* diffusion of the Si vacancy along the (110) twin boundary in MnP-type NiSi: RPBE (remark: not checked against measurements) segregation energy from the same defect in bulk NiSi (negative if bound) -0.57 eV